| formula | symmetry | theory | result |
|---|---|---|---|
| Sc<sub>6</sub>Ni<sub>5</sub>Ir | Cmmm | DFT (r2SCAN) | nearest neighbours (Sc–Ni) 2.72 Å; nearest neighbours (Sc–Ir) 2.75 Å |
| TaMnCoGa | F-43m | DFT (r2SCAN) | nearest neighbours (Mn–Ga) 2.55 Å; nearest neighbours (Ta–Co) 2.55 Å |
| NiIrB | F-43m | DFT (r2SCAN) | nearest neighbours (Ir–B) 2.19 Å; nearest neighbours (Ni–B) 2.19 Å |
| Rb2NaPu3O12 | R-3m | DFT (r2SCAN) | nearest neighbours (Pu–O) 1.80 Å; nearest neighbours (Na–O) 2.38 Å; nearest neighbours (Rb–O) 3.15 Å |
| Ca3Zn4Sn4 | Immm | DFT (r2SCAN) | nearest neighbours (Zn–Zn) 2.62 Å; nearest neighbours (Zn–Sn) 2.68 Å; nearest neighbours (Ca–Sn) 3.18 Å; nearest neighbours (Ca–Zn) 3.31 Å |
| HfPdZn<sub>2</sub> | F-43m | DFT (r2SCAN) | nearest neighbours (Hf–Pd) 2.74 Å; nearest neighbours (Hf–Zn) 2.74 Å; nearest neighbours (Pd–Zn) 2.74 Å |
| Fr<sub>2</sub>KGdCl<sub>6</sub> | Fm-3m | r²SCAN+rVV10 | nearest neighbours (Gd–Cl) 2.65 Å; nearest neighbours (K–Cl) 2.94 Å; nearest neighbours (Fr–Cl) 3.95 Å |
| Cs<sub>3</sub>Ag<sub>2</sub>BaCl<sub>9</sub> | P-3m1 | r²SCAN+rVV10 | nearest neighbours (Ag–Cl) 2.56 Å; nearest neighbours (Ba–Cl) 2.94 Å; nearest neighbours (Cs–Cl) 3.66 Å |
| MgMn<sub>5</sub>Cr(PO<sub>4</sub>)<sub>6</sub> | P1 | r²SCAN+U | nearest neighbours (P–O) 1.50 Å; nearest neighbours (Mn–O) 1.85 Å; nearest neighbours (Cr–O) 1.90 Å; nearest neighbours (Mg–O) 2.03 Å |
| LiDy2CuO2Se2 | P-4m2 | DFT (r2SCAN) | nearest neighbours (Dy–O) 2.23 Å; nearest neighbours (Cu–Se) 2.49 Å; nearest neighbours (Li–Se) 2.49 Å |
| Ra<sub>3</sub>Ni<sub>2</sub>H<sub>12</sub> | P-3m1 | DFT (r2SCAN) | nearest neighbours (Ni–H) 1.55 Å; nearest neighbours (Ra–H) 2.77 Å |
| Zn<sub>3</sub>CoFe<sub>8</sub>O<sub>16</sub> | P-4m2 | r²SCAN+U | nearest neighbours (Co–O) 1.97 Å; nearest neighbours (Zn–O) 1.97 Å; nearest neighbours (Fe–O) 2.03 Å |
| IrCuZn<sub>4</sub> | Cmcm | DFT (r2SCAN) | nearest neighbours (Cu–Zn) 2.43 Å; nearest neighbours (Ir–Zn) 2.59 Å |
| CsBiS<sub>2</sub> | R-3m | r²SCAN+rVV10 | nearest neighbours (Bi–S) 2.85 Å; nearest neighbours (Cs–S) 3.45 Å |
| Fe<sub>12</sub>NiGe<sub>3</sub> | Pm-3m | DFT (r2SCAN) | nearest neighbours (Fe–Fe) 2.47 Å; nearest neighbours (Fe–Ge) 2.51 Å; nearest neighbours (Fe–Ni) 2.52 Å |
| ScMg<sub>2</sub>Pt<sub>2</sub> | Pmmn | DFT (r2SCAN) | nearest neighbours (Mg–Pt) 2.70 Å; nearest neighbours (Sc–Pt) 2.73 Å |
| CaAg<sub>2</sub>ZnIn | Imm2 | DFT (r2SCAN) | nearest neighbours (Ag–Zn) 2.53 Å; nearest neighbours (Zn–In) 2.74 Å; nearest neighbours (Ca–Zn) 3.23 Å |
| La2Th5O13 | R3m | DFT (r2SCAN) | nearest neighbours (La–O) 2.23 Å; nearest neighbours (Th–O) 2.36 Å |
| K<sub>3</sub>Bi<sub>2</sub>PaO<sub>9</sub> | P-3m1 | DFT (r2SCAN) | nearest neighbours (Bi–O) 2.10 Å; nearest neighbours (Pa–O) 2.15 Å; nearest neighbours (K–O) 2.94 Å |
| TiPdAl<sub>2</sub> | P4/mmm | DFT (r2SCAN) | nearest neighbours (Pd–Al) 2.63 Å; nearest neighbours (Ti–Al) 2.82 Å |
| InZrCl<sub>5</sub> | C2/c | r²SCAN+rVV10 | nearest neighbours (Zr–Cl) 2.41 Å; nearest neighbours (In–Cl) 3.08 Å |
| CoSb<sub>2</sub>F<sub>8</sub> | C2/m | r²SCAN+U+rVV10 | nearest neighbours (Co–F) 1.97 Å; nearest neighbours (Sb–F) 1.97 Å |
| C<sub>18</sub>H<sub>13</sub>N<sub>3</sub>O | P-1 | r²SCAN+rVV10 | nearest neighbours (C–H) 1.08 Å; nearest neighbours (C–O) 1.23 Å; nearest neighbours (C–N) 1.30 Å; nearest neighbours (N–N) 1.36 Å; nearest neighbours (C–C) 1.37 Å |
| GaNpSn<sub>2</sub>Br<sub>8</sub> | P2/m | r²SCAN+rVV10 | nearest neighbours (Sn–Br) 2.87 Å; nearest neighbours (Np–Br) 2.89 Å; nearest neighbours (Ga–Br) 3.03 Å |
| AlSiS<sub>3</sub> | P-31m | r²SCAN+rVV10 | nearest neighbours (Si–S) 2.14 Å; nearest neighbours (Al–S) 2.46 Å |
| Ba<sub>4</sub>CaCu<sub>2</sub>V<sub>4</sub>F<sub>28</sub> | C2 | r²SCAN+U | nearest neighbours (V–F) 1.76 Å; nearest neighbours (Cu–F) 1.83 Å; nearest neighbours (Ca–F) 2.29 Å; nearest neighbours (Ba–F) 2.58 Å |
| K4Zn3PdF12 | Im-3m | DFT (r2SCAN) | nearest neighbours (Zn–F) 1.97 Å; nearest neighbours (Pd–F) 2.14 Å; nearest neighbours (K–F) 2.90 Å |
| LaBS<sub>3</sub>O<sub>12</sub> | C2/c | DFT (r2SCAN) | nearest neighbours (S–O) 1.44 Å; nearest neighbours (B–O) 1.45 Å; nearest neighbours (La–O) 2.40 Å |
| Tm<sub>2</sub>GeAt<sub>2</sub> | P-3m1 | r²SCAN+rVV10 | nearest neighbours (Tm–Ge) 2.84 Å; nearest neighbours (Tm–At) 3.20 Å |
| titanium diphosphide (TiP<sub>2</sub>) | I4/mcm | DFT (r2SCAN) | nearest neighbours (P–P) 2.16 Å; nearest neighbours (Ti–P) 2.60 Å |
| Hf<sub>3</sub>ZrZnGa<sub>11</sub> | P4mm | DFT (r2SCAN) | nearest neighbours (Ga–Ga) 2.79 Å; nearest neighbours (Hf–Ga) 2.79 Å; nearest neighbours (Hf–Zn) 2.79 Å; nearest neighbours (Zr–Ga) 2.79 Å |
| Mo<sub>2</sub>O<sub>2</sub>(PO<sub>4</sub>)(P<sub>2</sub>O<sub>7</sub>) | Cc | r²SCAN+U | nearest neighbours (P–O) 1.48 Å; nearest neighbours (Mo–O) 1.66 Å |